r²SCAN gives ordered CoSe₀.₇₅S₁.₂₅ (space group R3, no. 146) (remark: doubtful: the cells may be in different spin or electronic states, so their differences needn't come from the stated change) a mixing enthalpy with respect to Pa3̄ CoS₂ and Pa3̄ CoSe₂ of 85.98 meV atom⁻¹.
LDA gives the (100) Hg₃STe₂ surface (space group Cmc2₁, no. 36) (6.7-Å-thick slab) a calculated direct band gap of 1.499 eV.
r²SCAN gives the (100) ordered Sn₀.₅Ge₀.₅O₂ surface (space group Pmmm, no. 47) (7.6-Å-thick slab) an ionisation energy of 6.81 eV.
LDA gives the (010) orthorhombic KCNS surface (16.4-Å-thick slab) a calculated direct band gap of 4.064 eV.
rVV10 predicts that neutral Va(Se) (site 2 of 10) in Ta₃MoVSe₁₀ (space group R3m, no. 160) (pure-element reservoirs, 45-atom supercell) has a defect formation energy of 1.25 eV.
r²SCAN gives the (001) surface of RhAsTe (space group P213) (6.2 Å film) an electron affinity χ of 4.55 eV.
AM05 gives neutral v(Nb) (next to 12 Co, 1 Nb and 3 Ta) in TaNb₂WCo₈ (space group P3m1, no. 156) (pure-element reservoirs, 36-atom supercell) (remark: doubtful: it includes the strain energy of another functional's geometry) a defect formation energy of 3.30 eV.
HISS gives the (110) Ti₂MoAu surface (space group Fm3̄m, no. 225) (4.5-Å-thick slab) (remark: doubtful: it includes the strain energy of another functional's geometry) a specific surface energy of 2.15 J/m².
PBEsol predicts that Na₂IrO₄ (space group C2/m, no. 12) has a magnetic moment of 0.14 μB per atom.
HSE06 gives the (010) orthorhombic MnNiGe surface (5.4-Å-thick slab) (remark: doubtful: it includes the strain energy of another functional's geometry) a specific surface energy of 1.40 J/m².
GW (G0W0@r2SCAN) gives a sheet of boron monoselenide (space group Fmm2, no. 42) (3 ML) a calculated direct band gap of 4.368 eV.
LDA gives Hg(Al) (next to 2 Ni and 6 Ru) in Ru₆NiAl₇ (space group R3̄, no. 148) (1/14 substitution) a D(E) averaged from about 0.4 eV below to about 0.4 eV above E_F of 0.691 states/eV per atom.